Computed values

| formula | case | method | remark | result |
|---|---|---|---|---|
| InGaZnO4 in the amorphous phase | O atom (bonded to 1 In, 1 Ga and 1 Zn; 2.83 Å from the defect) at interstitial H (charge -1; as H on metal; nearest metals Ga at 1.6 Å, Ga at 2.1 Å, Zn at 3.3 Å, In at 3.3 Å and Ga at 3.3 Å) | HSE06 on r²SCAN geometries | such values missed their lab check; a learned potential made the glass; usually not the lowest form at this charge | ¹⁷O quadrupolar coupling constant C_Q 3.68 MHz |
| amorphous oxide of In and Zn in the atomic ratio 1:3 | O atom (bonded to 1 In and 2 Zn; 3.64 Å from the defect) at an O vacancy (charge +2; the missing O was bonded to 2 In and 2 Zn; nearest metals In at 2.2 Å, Zn at 2.5 Å, Zn at 2.5 Å, In at 2.7 Å and In at 3.2 Å) | HSE06 on r²SCAN geometries | such values missed their lab check; a learned potential made the glass | ¹⁷O quadrupolar coupling constant C_Q 3.92 MHz |
| amorphous InGaZnO_x (In/Ga/Zn molar ratio 4/2/3) | O atom (bonded to 2 In and 1 Zn; 3.22 Å from the defect) at an O vacancy holding one H (charge +1; as H on metal; the missing O was bonded to 1 In, 1 Ga and 1 Zn; nearest metals Ga at 1.8 Å, In at 2.1 Å, Zn at 2.4 Å, In at 3.2 Å and Zn at 3.3 Å) | HSE06 on r²SCAN geometries | such values missed their lab check; a learned potential made the glass | ¹⁷O quadrupolar coupling constant C_Q 5.31 MHz |
| amorphous oxide of Ga and Zn in the atomic ratio 1:1 | O atom (bonded to 1 Ga and 2 Zn at 1.85 to 1.94 Å), melt-quench model no. 2, without defects | r²SCAN with semicore states | such values missed their lab check; a learned potential made the glass | ¹⁷O quadrupolar coupling constant C_Q 5.16 MHz |
| amorphous InGaZnO_x (In/Ga/Zn molar ratio 2/1/1) | O atom (bonded to 3 In and 1 Zn; 3.82 Å from the defect) at an O vacancy holding one H (charge +1; as H on metal; the missing O was bonded to 1 In, 1 Ga and 2 Zn; nearest metals In at 1.9 Å, Zn at 2.0 Å, Zn at 2.1 Å, Ga at 2.2 Å and Ga at 3.6 Å) | DFT-r2SCAN | such values missed their lab check; a learned potential made the glass | ¹⁷O quadrupolar coupling constant C_Q -3.26 MHz; asymmetry parameter of the nuclear quadrupole interaction 0.39 |
| amorphous oxide of In and Ga in the atomic ratio 1:1 | O atom (bonded to 3 Ga; 3.22 Å from the defect) at an O vacancy (charge 0; the missing O was bonded to 2 In and 1 Ga; nearest metals In at 1.8 Å, In at 2.3 Å, Ga at 3.0 Å, Ga at 3.1 Å and Ga at 3.3 Å) | LAK on r²SCAN geometries | such values missed their lab check; a learned potential made the glass | ¹⁷O quadrupolar coupling constant C_Q 6.03 MHz |
| amorphous InGaZnO_x (In/Ga/Zn molar ratio 3/1/2) | O atom (neighbours Ga at 1.82 Å (which has 4 O), In at 2.12 Å (5 O), In at 2.20 Å (6 O); 3.98 Å from the defect) at interstitial H (charge -1; as H on metal; nearest metals In at 1.8 Å, In at 2.0 Å, In at 2.8 Å, In at 3.0 Å and In at 3.4 Å) | HSE06 on r²SCAN geometries | such values missed their lab check; a learned potential made the glass; usually not the lowest form at this charge; includes a lasting rearrangement of the glass | ¹⁷O quadrupolar coupling constant C_Q 5.23 MHz; asymmetry parameter of the nuclear quadrupole interaction 0.22 |
| Ga2O3 in the amorphous phase | O atom (bonded to 3 Ga; 2.54 Å from the defect) at an O vacancy holding two H (charge +2; as one H on metal and a hydroxyl; the missing O was bonded to 3 Ga; nearest metals Ga at 1.8 Å, Ga at 1.9 Å, Ga at 2.2 Å, Ga at 2.8 Å and Ga at 2.9 Å) | HSE06 on r²SCAN geometries | such values missed their lab check; a learned potential made the glass | ¹⁷O quadrupolar coupling constant C_Q 6.65 MHz |
| amorphous InGaZnO_x (In/Ga/Zn molar ratio 2/1/2) | O atom (bonded to 2 In and 2 Zn at 2.02 to 2.19 Å), melt-quench model no. 2, without defects | r²SCAN with semicore states | such values missed their lab check; a learned potential made the glass | ¹⁷O quadrupolar coupling constant C_Q 3.41 MHz |
| amorphous In-Ga oxide (In:Ga = 1:2) | O atom (bonded to 1 In and 2 Ga; 1.92 Å from the defect) at interstitial H (charge -1; as a hydroxyl; nearest metals Ga at 2.5 Å, In at 2.6 Å, Ga at 2.6 Å, In at 2.8 Å and Ga at 2.9 Å) | HSE06 on r²SCAN geometries | such values missed their lab check; a learned potential made the glass; metals trap two of the electrons, and in HSE06 such forms are almost never as stable as charge +1; includes a lasting rearrangement of the glass | ¹⁷O quadrupolar coupling constant C_Q 4.73 MHz |
| amorphous oxide of In and Zn in the atomic ratio 2:1 | O atom (bonded to 4 In; 3.90 Å from the defect) at interstitial H (charge +1; as a hydroxyl; nearest metals Zn at 2.3 Å, In at 2.6 Å, In at 2.7 Å, In at 2.8 Å and In at 2.8 Å) | HSE06 on r²SCAN geometries | such values missed their lab check; a learned potential made the glass | ¹⁷O quadrupolar coupling constant C_Q -3.23 MHz |
| amorphous InGaZnO_x (In/Ga/Zn molar ratio 3/1/1) | O atom (bonded to 1 In, 1 Ga and 1 Zn; 2.38 Å from the defect) at an O vacancy holding two H (charge 0; as two H on metals; the missing O was bonded to 1 In and 3 Zn; nearest metals Zn at 1.9 Å, Zn at 2.1 Å, In at 2.1 Å, Zn at 2.8 Å and Zn at 3.3 Å) | LAK on r²SCAN geometries | such values missed their lab check; a learned potential made the glass | ¹⁷O quadrupolar coupling constant C_Q 3.86 MHz |
| amorphous InGaZnO_x (In/Ga/Zn molar ratio 5/1/6) | O atom (bonded to 4 In; 3.44 Å from the defect) at an O vacancy holding one H (charge -1; as H on metal; the missing O was bonded to 3 In; nearest metals In at 1.9 Å, In at 2.2 Å, In at 2.4 Å, In at 2.5 Å and Ga at 3.6 Å) | DFT-r2SCAN | such values missed their lab check; a learned potential made the glass; it may ionize in a larger cell; metals trap two of the electrons, and in HSE06 such forms are almost never as stable as charge +1; includes a lasting rearrangement of the glass | ¹⁷O quadrupolar coupling constant C_Q 2.29 MHz; asymmetry parameter of the nuclear quadrupole interaction 0.73 |
| amorphous InGaZnO_x (In/Ga/Zn molar ratio 2/1/3) | O atom (bonded to 2 In and 2 Zn; 2.74 Å from the defect) at interstitial H (charge -1; as H on metal; nearest metals Zn at 1.6 Å, Zn at 1.7 Å, In at 2.9 Å, In at 3.1 Å and Zn at 3.3 Å) | DFT-r2SCAN | such values missed their lab check; a learned potential made the glass; usually not the lowest form at this charge | ¹⁷O quadrupolar coupling constant C_Q 2.36 MHz; asymmetry parameter of the nuclear quadrupole interaction 0.49 |
| amorphous InGaZnO_x (In/Ga/Zn molar ratio 1/1/2) | O atom (bonded to 2 In and 1 Zn; 2.97 Å from the defect) at an O vacancy holding one H (charge +1; as H on metal; the missing O was bonded to 2 In and 2 Zn; nearest metals Zn at 1.8 Å, In at 2.1 Å, In at 2.3 Å, Zn at 2.5 Å and In at 3.1 Å) | DFT-r2SCAN | such values missed their lab check; a learned potential made the glass | ¹⁷O quadrupolar coupling constant C_Q 3.61 MHz; asymmetry parameter of the nuclear quadrupole interaction 0.60 |
| amorphous InGaZnO_x (In/Ga/Zn molar ratio 10/1/1) | O atom (bonded to 3 In at 2.06 to 2.19 Å), melt-quench model no. 2, without defects | r²SCAN with semicore states | such values missed their lab check; a learned potential made the glass | ¹⁷O quadrupolar coupling constant C_Q 5.84 MHz |
| amorphous InGaZnO_x (In/Ga/Zn molar ratio 4/1/1) | O atom (bonded to 2 In and 1 Ga; 1.80 Å from the defect) at an O vacancy holding one H (charge -1; as H on metal; the missing O was bonded to 2 In and 2 Ga; nearest metals Ga at 1.8 Å, Ga at 2.2 Å, In at 2.3 Å, In at 2.3 Å and Ga at 3.4 Å) | HSE06 on r²SCAN geometries | such values missed their lab check; a learned potential made the glass; the structure isn't a minimum in HSE06; it may ionize in a larger cell; metals trap two of the electrons, and in HSE06 such forms are almost never as stable as charge +1 | ¹⁷O quadrupolar coupling constant C_Q 6.42 MHz |
| amorphous InGaZnO_x (In/Ga/Zn molar ratio 1/3/2) | O atom (bonded to 2 Ga and 2 Zn at 1.87 to 2.11 Å), melt-quench model no. 5, without defects | HSE06 on r²SCAN geometries | such values missed their lab check; a learned potential made the glass | ¹⁷O quadrupolar coupling constant C_Q -2.82 MHz |
| amorphous In-Ga oxide (In:Ga = 2:1) | O atom (bonded to 3 In; 2.71 Å from the defect) at interstitial H (charge -1; as H on metal; nearest metals In at 1.9 Å, In at 2.0 Å, In at 2.4 Å, Ga at 2.7 Å and Ga at 3.2 Å) | HSE06 on r²SCAN geometries | such values missed their lab check; a learned potential made the glass; usually not the lowest form at this charge | ¹⁷O quadrupolar coupling constant C_Q 2.26 MHz |
| amorphous InGaZnO_x (In/Ga/Zn molar ratio 1/2/1) | O atom (bonded to 3 Ga; 2.72 Å from the defect) at an O vacancy (charge 0; the missing O was bonded to 3 Ga; nearest metals Ga at 1.6 Å, Ga at 1.8 Å, Ga at 2.4 Å, Zn at 2.7 Å and Ga at 3.5 Å) | LAK on r²SCAN geometries | such values missed their lab check; a learned potential made the glass | ¹⁷O quadrupolar coupling constant C_Q 5.12 MHz |